First-principles data

When YSb2 (space group C2/m, no. 12) is calculated with r2SCAN+rVV10, the resistivity × MFP, worst axis is 100 ×10⁻¹⁶ Ω m².
We ran r2SCAN shifted to the HSE06 gap on Cs2PdCl2F4 (space group I4/mmm, no. 139) and found that its photon energy at which the direct absorption coefficient reaches 1 μm⁻¹ is 3.74 eV, its computed optical absorption onset relative to Eg is 0.81 eV, its photon energy at which the direct absorption coefficient reaches 10 μm⁻¹ is 3.88 eV, its absorption coefficient at 589 nm from direct transitions is 0.00 per μm and its ideal solar cell efficiency η (thickness L = 0.5 μm, direct absorption) is 1.0 %.
When Ba2PtBiN (space group P4/mmm, no. 123) is calculated with r2SCAN+rVV10, the perceptual lightness L* is 73, the CIELAB red-green coordinate a* is -2, the CIELAB b* is 10 and the C* value in CIELAB color space is 11.
When Ni9Ge4B2 (space group I-42m) is calculated with r2SCAN meta-GGA, the mean atomic volume is 10.9 Å³ per atom.